The complex formed by fluorine on the oxygen site and an oxygen vacancy in theta-Al2O3 [No. 12] (charge 0, spin 1/2, on the O site with 3 Al at a mean 1.83 Å and the O site with 3 Al at a mean 1.79 Å, about C1 symmetry, nucleus: O with 3 Al at 1.78 to 1.84 Å, 3.39 Å from the atom with the most spin) was studied in hybrid DFT (HSE06), where its PAW-sphere p spin population of the atom equals 0.016 electrons.
A carbon interstitial defect in monoclinic Ga2O3 (charge state +4, free-carrier scattering neglected, directionally averaged) was studied in PBEsol (partly with r2SCAN force constants) + T-matrix and Boltzmann transport (remark: the same calculation in r2SCAN missed its lab check on dopants that give free carriers; the defect's scattering is probably a little low; rough, as a distortion around the defect is nearly unstable), where its defect density threshold for 10% suppression of κph at T = 300 K equals 7.1e+18 cm⁻³ and its defect density threshold for 50% suppression of κph at T = 300 K equals 1.1e+20 cm⁻³.
Within RPBE//rev-vdW-DF2, the surface reaction HCHO_ads → CH2_ads + O_ads on Mo(110) with 8.9 × 10¹⁴ cm⁻² of preadsorbed Cl (slab cell with a surface area of 1.12 nm²) (remark: not checked against measurements; the layer rearranges into a higher form than its reference, and a lower one may exist) is found to have a reaction energy at infinite separation of the adsorbed species of -1.15 eV.
Ni45Al30O25 (amorphous) (melt-quenched, collinear ferromagnetic initialisation) was studied in r2SCAN on PBEsol geometries (remark: its elements have begun to separate, so it may depend on the cell's size; this functional tends to overestimate metals' moments; a learned potential made the glass), where its average absolute atomic magnetic moment equals 0.14 μB and its largest local magnetic moment magnitude equals 0.95 μB.
an O vacancy close to the interface of polar 4H-SiC surfaces with nitrided SiO2 (2.1 Å into the amorphous SiO2 from interface 1, the Si face, (0001), of 4H-SiC against nitrided SiO2, total charge +1, reaction: Si-H-Si → Si-Si + H on a nearby anion) was studied in hybrid DFT (HSE06) (remark: one path at one site in one model; not checked against measurements), where its energy barrier from the initial state to the transition state equals 2.63 eV, its reverse reaction barrier equals 1.26 eV and its energy of reaction (final minus initial state) equals 1.37 eV.
the aqueous cleavage of the Sn-O bond of Sn(OH)F2-OSn(OH)3 (a cluster model of SnO2) by water (3 further explicit waters, in pure water, hydrolysis) was studied in B3LYP-D4/C-PCM (remark: this method missed its lab check; the metal has fewer neighbors than in many solids, so may react far more easily than its film; the metal may hold too few waters; ωB97M-V's barriers on metals are below measured ones; forms with a further bridge, which can be much lower, were left out), where its Gibbs free energy at 25 °C of the upper point relative to the lower point (points taken from the ωB97M-V barrier) equals 53.2 kJ mol⁻¹.
An O atom (neighbours Ga at 1.99 Å (which has 5 O), Zn at 2.03 Å (4 O), Zn at 2.03 Å (4 O), In at 2.22 Å (5 O); 2.44 Å from the defect) at an O vacancy holding one H (charge +1; as H on metal; the missing O was bonded to 3 In and 1 Zn; nearest metals In at 2.0 Å, In at 2.1 Å, Zn at 2.5 Å, In at 2.6 Å and Zn at 3.2 Å) in amorphous oxide with a metal composition of In:Ga:Zn = 2:1:3 was studied in DFT (r2SCAN) (remark: such values missed their lab check; a learned potential made the glass; the sign means little, as η is near 1), where its C_Q(¹⁷O) equals 1.57 MHz and its asymmetry parameter η of the electric field gradient tensor equals 0.94.
A Si atom (in H6NSi3; bonded to 2 H and N, and to N of the surface; Si-N 1.72 Å, Si-surface N 1.69 Å) of reacted trisilylamine (split into H6NSi3 (on N and Si) and 3 × H (on Si)) on bare β-Si3N4(0001) (coverage 0.67 per nm²) was studied in r2SCAN on r2SCAN+rVV10 geometries (remark: the surface is metastable, as it has a lower form; other products may be lower), where its ground-state Bader charge of Si equals 2.84 e, its Bader atomic charge q(Si) in the core-hole final state, hole charge counted equals 2.31 e and its Bader electron gain ΔN of the adsorbate in response to core ionization (overestimates the transferred charge) equals 0.55.
rutile-phase TiO2 containing 1 Mg in place of Ti and 1 vacant O site per 8 formula units (lowest-energy configuration found, (101) film coherently strained to SnO2, space group P1) was studied in r2SCAN+rVV10 (remark: not checked against measurements; for one orientation of the dopants; the film keeps a shear from its dopants' order), where its film in-plane strain set through the basal cell parameter (positive in tension) equals 3.23 % and its imposed in-plane lattice strain via the c-axis length (+ = tensile) equals 7.34 %.
The reaction O-GaEt(OH)* + H2O → O-Ga(OH)2* + C2H6 (co-reactant's ligand exchange; following O-H* + GaEt3 → O-GaEt2* + C2H6 and then O-GaEt2* + H2O → O-GaEt(OH)* + C2H6; the grafted Ga is bonded to one O and one OH of the surface) on α-cristobalite SiO2(101) at a hydroxyl coverage of 4.9 nm⁻² (one OH per silanol Si) (A_cell = 1.63 nm²) was studied in transition-state theory on HSE06-D3(BJ)//r2SCAN+rVV10 (remark: r2SCAN+rVV10 missed its lab check on barriers; a higher saddle may lie on the way), where its decadic logarithm of the unimolecular rate constant (s⁻¹) for reaction of the adsorbed complex at 400 °C equals -0.1.
Sc on Zr's site next to Sc on Zr's site in monoclinic ZrO2 [P21/c] (charge -1, spin 1/2, about C1 symmetry, nucleus: Sc with 7 O at 2.06 to 2.35 Å, part of the defect, 2.19 Å from the atom with the most spin) was studied in hybrid DFT (HSE06) (remark: transition-metal guests' couplings missed their lab check; this charge is never the stable one), where its smallest-magnitude principal value of the ⁴⁵Sc hyperfine tensor equals -12.8 MHz, its ⁴⁵Sc A-tensor principal component of intermediate magnitude equals -13.2 MHz, its largest-magnitude principal value of the ⁴⁵Sc hyperfine tensor equals -13.7 MHz and its ⁴⁵Sc contact hyperfine coupling due to core spin polarization equals 1.29 MHz.
Within RPBE//rev-vdW-DF2, the reaction Al(N(CH3)2)3* → Al(N(CH3)2)2* + N(CH3)2* on Al/Sc-terminated Al3Sc(111) precovered with 2.0 acac per nm² (2.03 nm² cell, acac: acetylacetonate) (remark: the layer rearranges into a higher form than its reference, and a lower one may exist; the reactant is unbound in this method, so this means little) is found to have a transition-state energy relative to the adsorbed reactant of 0.75 eV.
the transition state of OH⁻-mediated Ta-O bond scission in TaO(OH)2-OTaO(OH)2 (a Ta2O5 cluster model) in aqueous solution (6 further explicit waters, etchant at 1 mol/L, hydrolysis; at this point: Ta-O breaks) was studied in ωB97M-V/SMD//B3LYP-D4, where its Wiberg index of the scissile Ta–O bond to the leaving group equals 0.06, its intrinsic atomic orbital partial charge on the central tantalum atom equals 1.94 e and its q_IAO(leaving O) equals -0.85 e.
Within optB88-vdW//rev-vdW-DF2, SiH2Cl2* → SiH2Cl* + Cl* on Co/Si-terminated CoSi(100) with 1.9 EtCp/nm² preadsorbed (slab cell with a surface area of 1.56 nm²) (remark: the same calculation in rev-vdW-DF2 missed its lab check on clean surfaces' barriers; it may split as it lands; the barrier may be too high, as the path starts above the reactants' lowest state) is found to have a transition-state energy relative to the adsorbed reactant of 0.68 eV.
Within r2SCAN+rVV10, the band of the O-H stretch of weakly hydrogen-bonded OH bonded to two Hf (the higher in wavenumber of 2 such; 2 modes per cell) at the reacting site after the step O-H* + HfCl4 → O-HfCl3* + HCl on amorphous HfO2 with 6.7 OH/nm² (1.2 nm² per periodic cell) (remark: such values missed their lab check in r2SCAN+rVV10; one small patch, and a learned potential made the glass; the product may have lower forms) is found to have a harmonic frequency ω of the band's lowest-frequency mode of 3732 cm-1, a highest harmonic frequency in the band of 3747 cm-1, a harmonic wavenumber for polarization perpendicular to the surface of 3746 cm-1 and an infrared absorption wavenumber (harmonic approx., in-plane field) of 3736 cm-1.
InMe3 adsorbed on bare monoclinic WO3(001) (non-dissociative adsorption, θ = 0.92 nm⁻²) was studied in r2SCAN+rVV10 (remark: partly dissociated, with a bond stretched by over 18%; at best metastable, as a reacted form is lower in r2SCAN+rVV10), where its total Bader charge summed over the adsorbate atoms, net of nuclear charge equals 0.31 e and its vacuum level shift upon adsorption equals -1.33 eV.
The band of the twist of BH2 bonded to two Si (one mode per cell) at the reacting site after the step BH3(g) → BH2* + H* (at neighbouring atoms of two dimers in one row (bare Si and bare Si)) on (2×1) Si(001) with H termination everywhere else (2.4 nm² per periodic cell) was studied in r2SCAN+rVV10 (remark: not checked against measurements; the product may have lower forms), where its IR band intensity per simulation cell (electric field along the surface normal) equals 0.0 km/mol.
Within DFT (r2SCAN), an O atom (bonded to 3 In and 1 Ga; 2.57 Å from the defect) at an O vacancy with one H 6.8 Å away (charge +1; as H on metal; the missing O was bonded to 2 In, 1 Ga and 1 Zn; the metals nearest to the vacant site are Zn at 1.9 Å, In at 1.9 Å, Ga at 2.3 Å, In at 2.5 Å and In at 3.4 Å) in amorphous In-Ga-Zn oxide (In:Ga:Zn = 3:2:1) (remark: not checked against measurements; a learned potential made the glass; includes a lasting rearrangement of the glass; without the cell's charged background, about 0.2 eV higher per unit of positive charge; with the core hole its sign may differ) is found to have an initial-state oxygen 1s core-electron binding energy minus its mean value in the film without defects of 0.54 eV and an initial-state oxygen 1s core-electron binding energy minus that of the same atom without the defect of 0.21 eV.
Within r2SCAN with a full core hole, an O atom (neighbours Ga at 1.85 Å (which has 4 O), Zn at 1.93 Å (4 O), In at 2.12 Å (4 O); 2.63 Å from the defect) at an O vacancy (charge +2; the missing O was bonded to 2 Ga; nearest metals Ga at 1.6 Å, Ga at 2.7 Å, Zn at 2.8 Å, Ga at 3.1 Å and In at 3.5 Å) in amorphous In-Ga-Zn oxide (In:Ga:Zn = 1:3:2) (remark: such values missed their lab check; a learned potential made the glass; includes a lasting rearrangement of the glass) is found to have an O K-edge onset energy relative to that of the same atom in the defect-free cell of -0.09 eV and an O K-edge XANES centroid shift (same atom, with defect minus without) of -0.13 eV.
The complex formed by scandium on the aluminum site and silicon on the aluminum site in wurtzite AlN [No. 186] (lowest-energy configuration for each charge state) was studied in hybrid DFT (HSE06) (remark: not checked against measurements), where its change in defect formation energy at -1.5% volumetric strain under hydrostatic deformation, charge state 0 equals 113 meV, its change in defect formation energy at +1.5% volumetric strain under hydrostatic deformation, charge state 0 equals -111 meV, its E_form(ε_biax = -2%) − E_form(ε_biax = 0), (001) plane, q = 0 equals 238 meV, its E_form(ε_biax = +2%) − E_form(ε_biax = 0), (001) plane, q = 0 equals -293 meV, its ΔE_form (-1% strain, uniaxial stress ∥ [100], q = 0, most stable orientation) equals 31 meV and its ΔE_form (+1% strain, uniaxial stress ∥ [100], q = 0, most stable orientation) equals -55 meV.
Within LAK + Landauer transport, H at the Σ3(111)[1-10] symmetric tilt CTB of fcc Al (interstitially segregated, 2.89 solute atoms per square nanometre) (remark: the same calculation in r2SCAN missed its lab check on pure metals' clean boundaries; the solute hardly binds there; the solute's site lies off the boundary plane; may not be converged) is found to have a ΔRA relative to the clean boundary of 0.093 fΩ m², an area-specific resistance of 0.227 fΩ m², an average reflection probability R of 23.8 % and an area-normalized Landauer conductance of 1.046 ×10¹⁵ S/m².
Within DFT (PBEsol), diffusion of the pair of substitutional Mn and a vacancy on Ti sites in bulk C54 TiSi2 (remark: not checked against measurements) is found to have a migration energy (Em) of 4.12 eV.
Within r2SCAN+rVV10, bilayer ZnBr2 on PtSe2 (CdI2-type, parallel, AbC BcA) (stacking notation starts at the bottom, capitals mark anions, common in-plane lattice imposed on the layers) (remark: not checked against measurements) is found to have a relative energy with respect to AbC AbC stacking of -4.49 meV per unit cell, an interlayer spacing d (between the facing atomic planes) of 3.236 Å, a dipole potential step (upper vacuum relative to lower vacuum) of 153.3 mV, a rigid-layer shear mode frequency of 13.9 cm-1, an interlayer breathing mode frequency in the rigid-layer approximation of 26.7 cm-1 and a 2D electron density lost by the bottom layer to the top layer of -3.97 ×10¹² cm⁻².
single Cd atom on free-standing monolayer 1H-TaS2 with one S of the top layer substituted by O (as-landed position, atom supplied from below) was studied in rev-vdW-DF2, where its q_Bader(Cd) equals 0.57 e, its atomic moment of cadmium by Hirshfeld analysis equals 0.22 μB, its total magnetisation equals 0.3 μB and its nearest-neighbor Cd–S distance equals 2.75 Å.
Within PBE0-D3(BJ) on r2SCAN+rVV10 geometries, one triplet O2 molecule in amorphous GeO2 (at one cell's bottleneck, in a ring of 8 Ge and 8 O atoms, centred 2.1 Å from the nearest atom of the undisturbed glass, closest contact O to O 2.54 Å) (remark: not checked against measurements; a learned potential made the glass; the search can miss sites where the gas takes an electron or reacts) is found to have a percolation barrier for permeation through the glass, measured from the free gas of 0.62 eV and a migration energy Em (deepest site to the peak of the lowest-barrier path across the glass) of 0.82 eV.
lanthanum-doped tetragonal ZrO2 (space group P42/nmc) with La on 6.25% of its cation sites and compensating vacancies on 1.56% of its O sites (epitaxially strained to the (001) plane of the polar phase at -1% biaxial strain, in its own lowest-energy orientation, single Zr30La2O63 SQS) was studied in HSE06 on r2SCAN+rVV10 geometries (remark: the same calculation in r2SCAN+rVV10 missed its lab check), where its energy above the polar Pca2_1 film equals 4.7 meV per formula unit.
the third transition state in the aqueous cleavage of the Si-N bond of SiCl(OH)2-NHSiH3 (a cluster model of nitride with leftover Cl) by HF2⁻ with NH4⁺ (3 further explicit waters, etchant at 1 mol/L, its parts already together, associative path; at this point: Si-N breaks) was studied in ωB97M-V/SMD//B3LYP-D4, where its Wiberg index of the scissile Si–N bond to the leaving group equals 0.22, its intrinsic atomic orbital partial charge on the central silicon atom equals 1.79 e and its q_IAO(leaving N) equals -0.97 e.
The reaction GaCl3(g) → GaCl2* + Cl* (dissociative adsorption; GaCl2 goes to the As atom and Cl to the Al atom) at two bonded surface atoms (bare Al and bare As) on clean AlAs(110) (1.36 nm² cell) was studied in r2SCAN+rVV10, where its ZPE correction to E_ads (before reaction) equals 0.03 eV.
Manganese on the titanium site in rutile (O2Ti) (charge +1, spin 2, about C1 symmetry, nucleus: Mn with 6 O at 1.86 to 1.96 Å, part of the defect and with the most spin) was studied in DD-PBE0 on HSE06 geometries (remark: a lower, rearranged state exists), where its atomic spin population (Voronoi partitioning) equals 2.760 electrons.
Within DFT (r2SCAN), P solute at the CSL-matched Mo(110)‖Ti(0001) interface (interfacial solute density of one atom per 1.05 nm², 15:14 surface cells in coincidence at 0.4°, titanium layer strained by 1.4% and -0.6%) (remark: this method missed its lab check; an idealized interface, with no sites tried inside the Ti; the partner has distorted; the host has moments that may be an artifact) is found to have a Rice-Wang change in work of separation per solute atom, solute on the Ti fracture surface (negative if embrittling) of 0.54 eV and a change in ideal work of separation per area, solute remaining on the Ti surface of 0.08 J/m^2.
H2O* → OH* + H* on Cp-precovered Rh(111) (1.9 Cp/nm²) (slab cell with a surface area of 1.57 nm²) was studied in rev-vdW-DF2 (remark: this method missed its lab check on clean surfaces' barriers), where its transition-state energy relative to the adsorbed reactant equals 0.75 eV, its activation energy of the reverse reaction from the separately adsorbed products equals 0.85 eV and its transition-state energy relative to the gas-phase reactant equals 0.34 eV.
Within LAK on r2SCAN geometries, the P63mc phase of ZnO incorporating 2.6×10²¹ Mo atoms per cm³ in place of 6.25% of its Zn atoms (periodic array of neutral dopants, undoped r2SCAN lattice, site symmetry m, no SOC) (remark: not checked against measurements; another form is close in energy, and other methods may prefer it) is found to have a mag. moment/dopant of 2.96 μB, a site-projected magnetic moment of Mo of 2.36 μB and a magnetic moment on the neighbours of Mo of 0.23 μB.